Computed values

Crystal, Functional, Remark, Result
CdZnTe2(100) (P-4m2) [zincblende (110)]/ZnSnSb2(110) (I-42d) interface, r²SCAN+rVV10 with dielectric-dependent hybrid r²SCAN band edges, not checked against measurements, valence offset (film less substrate) -0.89 eV; conduction offset (film less substrate) 0.60 eV
interface between W5Si3 and InAs(001), DFT-r2SCAN, -, interface energy 1.50 J/m²
interface between MgIn and β-Ga2O3(100), DFT-r2SCAN, -, interface energy -2.92 J/m²
crystalline Hf3WN4 on amorphous HfO2 with 7 O/nm² between them, DFT-r2SCAN, a learned potential made the glass; this method failed its lab check, effective work function 4.536 eV
Si channel with an Y0.8Pr0.2O1.5 dielectric, dielectric-dependent PBE0, a learned potential made the glass; this method failed its lab check; 4f levels left out, calculated insulator gap 5.431 eV
Pb(111)/polar orthorhombic hafnia-structured ZrO2(100), r²SCAN+rVV10, this method failed a lab check: a work of adhesion's change between two substrates, work of separation 0.40 J/m²; work of adhesion (at most twice the metal's surface energy) 0.40 J/m²; contact angle 98 degrees
crystalline MoN on amorphous ZrO2, DFT-r2SCAN, a learned potential made the glass; this method failed its lab check, effective work function 4.374 eV
"ZnO–Mg0.125Zn0.875O heterointerface, strained to In0.125Ga0.875N (0001)", HSE06 + spin-orbit coupling, -, electron barrier from the first layer into the second 0.168 eV; calculated first layer's gap 2.471 eV; calculated second layer's gap 2.742 eV